1. β-Si3N4(0001) with mixed NH2 (6.0 per nm²) and NH (6.0 per nm²) termination, reaction N-H* + TaCl5 → N-TaCl4* + HCl (first ligand exchange), 1.50 nm² cell: r²SCAN+rVV10 (remark: not checked against measurements) adsorption energy before reaction (negative if bound) -1.56 eV
2. InP (111)A (clean, 2x2 reconstruction), reaction Ga(C2H5)3(g) → Ga(C2H5)2* + C2H5* (dissociative adsorption; Ga(C2H5)2 goes to the P atom and C2H5 to the In atom) at two bonded surface atoms (bare In and bare P), 1.80 nm² cell: r²SCAN+rVV10 (remark: not checked against measurements) adsorption energy before reaction (negative if bound) -1.01 eV, reaction energy (from the separated reactants to the product) -1.63 eV
3. Si(110):H (1 H per top Si), etch step (*Si)(*SiH)2Si• + COF2(g) → (*Si)(*SiH)2SiF + COF(g) (the dangling bond taking F from COF2), 1.25 nm² cell: HSE06-D3(BJ)//r²SCAN+rVV10 with a CCSD(T) cluster correction (remark: not checked against measurements) adsorption energy before reaction (negative if bound) -0.17 eV, reaction energy (from the separated reactants to the separated products) -0.57 eV, reaction energy (from the separated reactants to the adsorbed products, before desorption) -0.73 eV, desorption energy of the gaseous product 0.16 eV
4. Ge(110):H (1 H per top Ge), etch step (*Ge)(*GeH)2Ge(OH) + HF(g) → (*Ge)(*GeH)GeF(OH) + *GeH2 (HF breaking the Ge-Ge chain bond), 1.36 nm² cell: RPBE//r²SCAN+rVV10 (remark: not checked against measurements) adsorption energy before reaction (negative if bound) -0.31 eV, reaction energy (from the separated reactants to the product) 1.01 eV
5. amorphous SiO2 with 4.1 F per nm², ligand transfer F* + Zn(CH3)2 → CH3* + ZnF(CH3), which hands CH3 to a top Si atom (originally bonded to 3 O and 1 F), 1.45 nm² cell: rev-vdW-DF2//r²SCAN+rVV10 (remark: not checked against measurements; one patch of a glass that a learned potential made; the surface is metastable, as it has a lower form) adsorption energy before reaction (negative if bound) -0.30 eV, reaction energy (from the separated reactants to the separated products) 0.20 eV, reaction energy (from the separated reactants to the adsorbed products, before desorption) -0.14 eV, desorption energy of the gaseous product 0.34 eV
6. clean m-WO3(001), etch step SOCl2(g) → 2 Cl (each on 1 W) + SO (on 1 O) (SOCl2 breaking its S-Cl bond), 1.08 nm² cell: rev-vdW-DF2//r²SCAN+rVV10 (remark: not checked against measurements) adsorption energy before reaction (negative if bound) -0.51 eV, reaction energy (from the separated reactants to the product) -0.43 eV
7. bare MgO(100) surface, ligand transfer O* + Htfac → O-H* + tfac* (tfac = trifluoroacetylacetonate), which hands tfac to a top Mg atom (originally bonded to 5 O), 1.41 nm² cell: rev-vdW-DF2//r²SCAN+rVV10 (remark: not checked against measurements) adsorption energy before reaction (negative if bound) -0.69 eV, reaction energy (from the separated reactants to the product) -1.35 eV
8. LaF3(0001), ligand transfer F* + Al(CH3)3 → CH3* + AlF(CH3)2, which hands CH3 to a top La atom (originally bonded to 9 F; already with 1 CH3 in place of as many F), 1.33 nm² cell: ωB97M-V//r²SCAN+rVV10 (remark: not checked against measurements) adsorption energy before reaction (negative if bound) -1.53 eV, reaction energy (from the separated reactants to the adsorbed products, before desorption) -0.18 eV
9. fluorinated β-Ga2O3(010), with 11.6 F per nm², ligand transfer F* + SiH2Cl2 → Cl* + SiH2FCl, which hands Cl to a top Ga atom (originally bonded to 3 F and 2 O), 1.37 nm² cell: RPBE//r²SCAN+rVV10 (remark: not checked against measurements; the surface is metastable, as it has a lower form) adsorption energy before reaction (negative if bound) 0.58 eV, reaction energy (from the separated reactants to the adsorbed products, before desorption) 0.02 eV
10. otherwise clean GaSb(110), reaction H2(g) + CH3* → H* + CH4(g) (exchange with a surface group; the molecule's H atom bonds to the surface group's C atom, and the rest of the molecule stays on the surface) at a surface Ga atom, a neighbouring Sb bears H, 1.58 nm² cell: HSE06-D3(BJ)//r²SCAN+rVV10 (remark: not checked against measurements) adsorption energy before reaction (negative if bound) -0.11 eV, reaction energy (from the separated reactants to the separated products) -0.04 eV, reaction energy (from the separated reactants to the separated products, at the best site found) -0.32 eV, reaction energy (from the separated reactants to the adsorbed products, before desorption) -0.29 eV, desorption energy of the gaseous product 0.25 eV
11. hydroxylated anatase TiO2(001), with 4.7 terminal OH per nm², reaction OH* + N2H4 → NHNH2* + H2O (surface group's replacement), 1.28 nm² cell: ωB97M-V//r²SCAN+rVV10 (remark: not checked against measurements) adsorption energy before reaction (negative if bound) -1.02 eV, reaction energy (from the separated reactants to the separated products) 0.33 eV, reaction energy (from the separated reactants to the separated products, at the best site found) 0.04 eV, reaction energy (from the separated reactants to the adsorbed products, before desorption) -0.33 eV, desorption energy of the gaseous product 0.66 eV
12. bare amorphous Al2O3, ligand transfer O* + PCl3 → O-PCl2* + Cl*, which hands Cl to a top Al atom (originally bonded to 3 O), 1.11 nm² cell: ωB97M-V//r²SCAN+rVV10 (remark: not checked against measurements; one patch of a glass that a learned potential made) adsorption energy before reaction (negative if bound) -0.72 eV, reaction energy (from the separated reactants to the product) -2.36 eV, reaction energy (from the separated reactants to the product, at the best site found) -2.62 eV
13. hydroxylated h-La2O3(0001) with 10.0 OH/nm², reaction OH* + aniline → NHPh* + H2O (surface group's replacement), 1.20 nm² cell: rev-vdW-DF2//r²SCAN+rVV10 (remark: not checked against measurements; a more strongly bound state lies off this path) adsorption energy before reaction (negative if bound) -0.79 eV
14. fully H-passivated 4H-SiC(000-1) surface, with one H bonded to every outermost C atom, etch step (*Si)3CH + Br(g) → (*Si)3C• + HBr(g) (Br• taking H), 0.98 nm² cell: HSE06-D3(BJ)//r²SCAN+rVV10 (remark: not checked against measurements; its electronic state is in doubt; on the hexagonally stacked one of this polytype's two terraces; the gas has taken charge in one state, which semilocal DFT tends to put too low; without the halogen atom's spin-orbit coupling) adsorption energy before reaction (negative if bound) -0.64 eV
15. ScF3(100) at its fivefold site, ligand transfer F* + AlCl(CH3)2 → CH3* + AlFCl(CH3), which hands CH3 to a top Sc atom (originally bonded to 5 F; already with 2 CH3 in place of as many F), 1.62 nm² cell: ωB97M-V//r²SCAN+rVV10 (remark: not checked against measurements) adsorption energy before reaction (negative if bound) -2.47 eV
16. H/InN(0001), with the reaction site excluded from the H coverage, reaction N2H4(g) + CH3* → N2H3* + CH4(g) (exchange with a surface group; the molecule's H atom bonds to the surface group's C atom, and the rest of the molecule stays on the surface) at a surface In atom, H on three top atoms in four, a neighbouring In bears H, 1.30 nm² cell: RPBE//r²SCAN+rVV10 (remark: not checked against measurements) adsorption energy before reaction (negative if bound) -0.82 eV, reaction energy (from the separated reactants to the adsorbed products, before desorption) -0.04 eV
17. clean GaN(10-10), reaction N2H4(g) → N2H3* + H* (dissociative adsorption; N2H3 goes to the Ga atom and H to the N atom) at two top atoms that face each other across a trough (bare Ga and bare N), 1.32 nm² cell: rev-vdW-DF2//r²SCAN+rVV10 (remark: not checked against measurements) adsorption energy before reaction (negative if bound) -2.01 eV, reaction energy (from the separated reactants to the product) -2.39 eV
18. (100)-(2×1) Si0.5Ge0.5 with one Cl on each dimer atom, etch step Cl(g) → Cl (on its neighbour Si), with none of the surface's bonds parted (the first reaction of Cl• near the Si-Si back bond of (*GeCl)(*Si)2SiCl), near the site: one Si atom starts bonded to Si at 2.35, Ge at 2.38, Ge at 2.40, Ge at 2.40 Å, 1.22 nm² cell: HSE06-D3(BJ)//r²SCAN+rVV10 with a ωB97M-V cluster correction (remark: not checked against measurements; one random arrangement of the alloy; without the halogen atom's spin-orbit coupling) adsorption energy before reaction (negative if bound) -0.19 eV
19. amorphous Si2N2O terminated with 1.7 NH2, 3.4 OH and 3.4 NH groups per nm², etch step (*NH)(*O)SiF2 + HCl(g) → (*O)SiClF2···*NH2 (HCl adding across the Si-N back bond; once the site has reacted with 1 HF), at the Si that starts bonded to F at 1.58, F at 1.60, O at 1.62 and N at 1.68 Å, 1.18 nm² cell: r²SCAN+rVV10 (remark: not checked against measurements; a proton is already shared or passed in the adsorbed state; one patch of a glass that a learned potential made; one site of one small amorphous model; the surface is metastable, as it has a lower form) adsorption energy before reaction (negative if bound) -0.95 eV
20. a-Ta2O5 with 4.7 OH/nm², reaction O-Ta(NtBu)(NEt2)2* + H2O → O-Ta(NtBu)(NEt2)(OH)* + HNEt2 (co-reactant's ligand exchange; following O-H* + Ta(NtBu)(NEt2)3 → O-Ta(NtBu)(NEt2)2* + HNEt2; the grafted Ta is bonded to one O of the surface), 1.27 nm² cell: r²SCAN+rVV10 (remark: not checked against measurements; one patch of a glass that a learned potential made; the starting surface has a lower form) adsorption energy before reaction (negative if bound) -0.78 eV, reaction energy (from the separated reactants to the separated products) -0.38 eV, reaction energy (from the separated reactants to the adsorbed products, before desorption) -1.24 eV, desorption energy of the gaseous product 0.86 eV
21. otherwise clean GaP(110) surface, reaction AsH2C(CH3)3(g) + CH3* → AsHC(CH3)3* + CH4(g) (exchange with a surface group; the molecule's H atom bonds to the surface group's C atom, and the rest of the molecule stays on the surface) at a surface Ga atom, a neighbouring P bears H, 1.25 nm² cell: RPBE//r²SCAN+rVV10 (remark: not checked against measurements) adsorption energy before reaction (negative if bound) -0.10 eV, reaction energy (from the separated reactants to the separated products) -0.29 eV, reaction energy (from the separated reactants to the adsorbed products, before desorption) -0.12 eV, desorption energy of the gaseous product -0.17 eV
22. fluorinated In2O3(111) surface of the bixbyite phase at a F coverage of 3.4 nm⁻², ligand transfer F* + SiCl3(CH3) → Cl* + SiFCl2(CH3), which hands Cl to a top In atom (originally bonded to 3 O and 3 F), 1.78 nm² cell: rev-vdW-DF2//r²SCAN+rVV10 (remark: not checked against measurements; the reagent may bind far more strongly at the surface's O) adsorption energy before reaction (negative if bound) -0.37 eV
23. 6-coordinate surface site on α-AlF3(01-12), ligand transfer F* + Ga(NMe2)3 → NMe2* + GaF(NMe2)2, which hands NMe2 to a top Al atom (originally bonded to 6 F), 1.92 nm² cell: rev-vdW-DF2//r²SCAN+rVV10 (remark: not checked against measurements) adsorption energy before reaction (negative if bound) -2.86 eV, reaction energy (from the separated reactants to the separated products) 0.53 eV, reaction energy (from the separated reactants to the adsorbed products, before desorption) -1.86 eV, desorption energy of the gaseous product 2.39 eV, reaction energy (from the separated reactants to the separated products, in the surface's lowest form found) 0.41 eV
24. otherwise H-passivated C(110) diamond surface, reaction H(g) + CH3* → CH2* + H2(g) (abstraction by a radical) at a surface C atom, a neighbouring C bears H, 1.07 nm² cell: r²SCAN+rVV10 (remark: not checked against measurements) adsorption energy before reaction (negative if bound) -0.18 eV, reaction energy (from the separated reactants to the separated products) -0.61 eV, reaction energy (from the separated reactants to the adsorbed products, before desorption) -0.67 eV, desorption energy of the gaseous product 0.05 eV
25. amorphous AlOF, ligand transfer F* + AlCl3 → Cl* + AlFCl2, which hands Cl to a top Al atom (originally bonded to 4 F and 2 O), 1.39 nm² cell: ωB97M-V//r²SCAN+rVV10 (remark: not checked against measurements; one site of one small amorphous model; the starting site has a lower form) adsorption energy before reaction (negative if bound) -1.78 eV, reaction energy (from the separated reactants to the separated products) 0.05 eV, reaction energy (from the separated reactants to the adsorbed products, before desorption) -1.67 eV, desorption energy of the gaseous product 1.72 eV
26. hydroxylated HfO2(-111) of the monoclinic phase, with 2.3 terminal and 2.3 bridging OH groups per nm², reaction O-H* + SnI4 → O-SnI3* + HI (first ligand exchange), 1.31 nm² cell: RPBE//r²SCAN+rVV10 (remark: not checked against measurements) adsorption energy before reaction (negative if bound) 0.49 eV, reaction energy (from the separated reactants to the separated products) 1.18 eV, reaction energy (from the separated reactants to the adsorbed products, before desorption) 1.34 eV, desorption energy of the gaseous product -0.16 eV